First-principles data

When gaseous SiEtF3 (name: ethyltrifluorosilane) is calculated with binary-encounter-Bethe (BEB) theory on G0W0 levels//ωB97X-D3(BJ) (remark: this method missed its lab check), the maximum of the total ionization cross section σ_ion(E) for electron collisions is 11.0 Å². We ran binary-encounter-Bethe (BEB) theory on Hartree-Fock orbitals with an ωB97M-V threshold on gaseous SeCl(NCO) (name: chloro(isocyanato)selenium) (remark: this method missed its lab check) and found that its maximum of the total ionization cross section σ_ion(E) for electron collisions is 10.5 Å². When gaseous SiH2(OSiMe3) (name: dihydrido(trimethylsiloxo)silicon) is calculated with binary-encounter-Bethe (BEB) theory on G0W0 levels//ωB97X-D3(BJ) (remark: this method missed its lab check), the maximum of the total ionization cross section σ_ion(E) for electron collisions is 18.4 Å². We ran binary-encounter-Bethe (BEB) theory on G0W0 levels//ωB97X-D3(BJ) on gaseous ZrCpF3 (name: (cyclopentadienyl)trifluorozirconium) (remark: not checked against measurements) and found that its maximum of the total ionization cross section σ_ion(E) for electron collisions is 18.2 Å² and its position of the maximum in the electron ionisation cross-section is 89 eV.